Calculated properties

r²SCAN run on Ta13W3 in Amm2 finished: magnetic moment per atom = 0.00 μB per atom
r²SCAN run on orthorhombic Sr2GeS4 in Ama2, orthorhombic finished: incompressibility = 37 GPa
r²SCAN run on hexagonal hafnium nitride (HfN) in P63/mmc, hexagonal, (10-10)-oriented surface finished: specific surface energy = 2.15 J/m²
r²SCAN+U run on trigonal NiSnTeO6 in P-31c, trigonal finished: incompressibility = 197 GPa
MS2 run on tetragonal NbPd4Pt4 in I4/mmm, tetragonal finished: computed bandgap energy = 0.00 eV
r²SCAN+rVV10 run on tetragonal TiTa6Re5 in P4/mmm, tetragonal finished: shear modulus μ = 143 GPa, modulus of elasticity in tension = 365 GPa
G0W0@r²SCAN (with r²SCAN's spin-orbit coupling added) run on CsGeSe3 in P-1 finished: computed G0W0+SOC direct band gap = 2.98 eV, computed minimum direct gap minus fundamental gap from G0W0 with spin-orbit coupling = 0.02 eV
r²SCAN run on rhombohedral Ba2CuO2Cl in R-3m, rhombohedral finished: shear modulus μ = 16 GPa, modulus of elasticity in tension = 42 GPa
r²SCAN run on Sc30C40O in Pm, no spin finished: mass per unit volume = 3.60 g/cm³, crystal binding energy relative to isolated atoms = 6.63 eV/atom, DOS at the Fermi level = 0.148 per eV per atom
r²SCAN run on orthorhombic MnGaAl3 in Imma, orthorhombic finished: computed bandgap energy = 0.00 eV
r²SCAN run on tetragonal TiMn2Al5 in P4/mmm, tetragonal finished: incompressibility = 104 GPa
r²SCAN run on cubic Co2MnSn in Fm-3m, cubic finished: ΔE = E(FM) − E(lowest order, noncollinear included) = 0.0 meV per magnetic atom